Calculated properties

- BeO₂Zn [I4̄2d, no. 122]: r2SCAN maximum phonon wavenumber 903 cm^-1, highest LO phonon frequency at Γ 903 cm^-1, ⟨ωph⟩ 464 cm^-1, Debye characteristic temperature from the first moment of the phonon spectrum 890 K, largest gap in the phonon spectrum 30 cm^-1, ZPVE 86.3 meV atom⁻¹